Simulation summary

We ran r²SCAN with the coupling to phonons on Cu2Ag7 in I4/mmm and found that its Sommerfeld coefficient γ (r2SCAN, SOC-corrected where applicable) is 6.60 mJ/(mol K²). When Pd7InAs2 in I4/mmm is calculated with r²SCAN with the coupling to phonons, the Sommerfeld coefficient γ (r2SCAN, SOC-corrected where applicable) is 13.28 mJ/(mol K²). We ran Eliashberg theory (on r²SCAN's linear response, with PBEsol's spin-orbit correction) on Ti10Ga3Sb3 in P-62m and found that its Sommerfeld coefficient γ (r2SCAN, SOC-corrected where applicable) is 26.56 mJ/(mol K²), its T_c (anisotropic Eliashberg, r2SCAN, any SOC correction included) is 0.0 K, its dimensionless e-ph coupling constant is 0.31, its isotropic Eliashberg T_c is 0.0 K, its λ⟨ω²⟩ (r2SCAN, with any SOC correction) is 136 meV² and its r2SCAN logarithmically averaged phonon energy ħω_log, with the spin-orbit coupling correction if any is 16.8 meV. We ran r²SCAN with the coupling to phonons on Sr4GaSi3 in Amm2 (spin-orbit: if heavy) and found that its Sommerfeld coefficient γ (r2SCAN, SOC-corrected where applicable) is 4.59 mJ/(mol K²). When Dy2NiAs2 in P63/mmc is calculated with r²SCAN with the coupling to phonons, the Sommerfeld coefficient γ (r2SCAN, SOC-corrected where applicable) is 3.04 mJ/(mol K²). We ran Eliashberg theory (on r²SCAN's linear response, with PBEsol's spin-orbit correction) on Zr4AsTe5 in C2/m and found that its Sommerfeld coefficient γ (r2SCAN, SOC-corrected where applicable) is 12.10 mJ/(mol K²), its T_c (anisotropic Eliashberg, r2SCAN, any SOC correction included) is 2.2 K, its dimensionless e-ph coupling constant is 0.53, its T_c from the isotropic Eliashberg equations using r2SCAN with any SOC correction applied is 1.0 K, its defect-free London length λ_L calculated with r2SCAN, including the spin-orbit correction if any is 114 nm and its ξ_clean (r²SCAN, incl. spin-orbit coupling correction, if any) is 351 nm. We ran r²SCAN with the coupling to phonons on ZrIn in P4/mmm and found that its Sommerfeld coefficient γ (r2SCAN, SOC-corrected where applicable) is 3.60 mJ/(mol K²). We ran r²SCAN with the coupling to phonons on MgTi4N5 in C2/m (spin-orbit: if heavy) and found that its Sommerfeld coefficient γ (r2SCAN, SOC-corrected where applicable) is 15.18 mJ/(mol K²). We ran r²SCAN with the coupling to phonons on Sc5Si3 in P63/mcm and found that its Sommerfeld coefficient γ (r2SCAN, SOC-corrected where applicable) is 14.93 mJ/(mol K²). When MgTi3N4 in Cmmm is calculated with r²SCAN with the coupling to phonons, the Sommerfeld coefficient γ (r2SCAN, SOC-corrected where applicable) is 9.20 mJ/(mol K²). When hexagonal pentatitanium trisilicide is calculated with r²SCAN with the coupling to phonons, the Sommerfeld coefficient γ (r2SCAN, SOC-corrected where applicable) is 10.85 mJ/(mol K²). When Hf3IrN in Cmcm is calculated with Eliashberg theory (on r²SCAN's linear response, with PBEsol's spin-orbit correction), the Sommerfeld coefficient γ (r2SCAN, SOC-corrected where applicable) is 6.29 mJ/(mol K²), the T_c (anisotropic Eliashberg, r2SCAN, any SOC correction included) is 0.2 K, the dimensionless e-ph coupling constant is 0.36, the isotropic Eliashberg T_c is 0.0 K, the λ⟨ω²⟩ (r2SCAN, with any SOC correction) is 165 meV² and the r2SCAN logarithmically averaged phonon energy ħω_log, with the spin-orbit coupling correction if any is 15.2 meV. When Nb8Re in I4/mmm is calculated with Eliashberg theory (on r²SCAN's linear response, with PBEsol's spin-orbit correction), the Sommerfeld coefficient γ (r2SCAN, SOC-corrected where applicable) is 52.40 mJ/(mol K²), the T_c (anisotropic Eliashberg, r2SCAN, any SOC correction included) is 11.0 K, the dimensionless e-ph coupling constant is 1.07, the T_c from the isotropic Eliashberg equations using r2SCAN with any SOC correction applied is 10.6 K, the r2SCAN Fermi-surface spread of the superconducting gap Δ_k, including any spin-orbit correction is 33 % and the defect-free London length λ_L calculated with r2SCAN, including the spin-orbit correction if any is 44 nm. When BaAg4Ge2 in R-3m (spin-orbit: if heavy) is calculated with r²SCAN with the coupling to phonons, the Sommerfeld coefficient γ (r2SCAN, SOC-corrected where applicable) is 11.85 mJ/(mol K²). We ran r²SCAN with the coupling to phonons on Sc5SiSe5 in C2/m and found that its Sommerfeld coefficient γ (r2SCAN, SOC-corrected where applicable) is 6.97 mJ/(mol K²). When CsCl-type YIn is calculated with r²SCAN with the coupling to phonons, the Sommerfeld coefficient γ (r2SCAN, SOC-corrected where applicable) is 2.70 mJ/(mol K²). We ran r²SCAN with the coupling to phonons on Sc2RhIn in Fm-3m (spin-orbit: if heavy) and found that its Sommerfeld coefficient γ (r2SCAN, SOC-corrected where applicable) is 9.48 mJ/(mol K²). When BaIn2 in Imma (spin-orbit: if heavy) is calculated with r²SCAN with the coupling to phonons, the Sommerfeld coefficient γ (r2SCAN, SOC-corrected where applicable) is 1.64 mJ/(mol K²). We ran r²SCAN with the coupling to phonons on Sc3MgRu2 in P4/mmm and found that its Sommerfeld coefficient γ (r2SCAN, SOC-corrected where applicable) is 9.90 mJ/(mol K²). We ran r²SCAN with the coupling to phonons on Ti2Ag5 in I4/mmm and found that its Sommerfeld coefficient γ (r2SCAN, SOC-corrected where applicable) is 5.27 mJ/(mol K²). When Sc2ZnS in Cmcm is calculated with r²SCAN with the coupling to phonons, the Sommerfeld coefficient γ (r2SCAN, SOC-corrected where applicable) is 8.40 mJ/(mol K²). When MgPt7 in Fm-3m is calculated with Eliashberg theory (on r²SCAN's linear response, with PBEsol's spin-orbit correction), the Sommerfeld coefficient γ (r2SCAN, SOC-corrected where applicable) is 32.05 mJ/(mol K²), the T_c (anisotropic Eliashberg, r2SCAN, any SOC correction included) is 0.8 K, the λ_ep (r2SCAN, with any SOC correction) is 0.47, the T_c from the isotropic Eliashberg equations using r2SCAN with any SOC correction applied is 0.6 K, the defect-free London length λ_L calculated with r2SCAN, including the spin-orbit correction if any is 42 nm and the ξ_clean (r²SCAN, incl. spin-orbit coupling correction, if any) is 596 nm. When Pd2CuBe in P4/mmm is calculated with r²SCAN with the coupling to phonons, the Sommerfeld coefficient γ (r2SCAN, SOC-corrected where applicable) is 2.33 mJ/(mol K²). We ran r²SCAN with the coupling to phonons on Sc2RhAl in P4/mmm and found that its Sommerfeld coefficient γ (r2SCAN, SOC-corrected where applicable) is 9.10 mJ/(mol K²).